{"compound": "Cr2Ru5Rh5", "space_group": "Pmma, #51", "system": "2:2 superlattice", "method": "SevenNet-0 (machine-learned potential)", "remark": "doubtful: it relaxed to a cell whose proportions differ from the given one's by over 8%", "formation energy [eV per atom]": 0.06}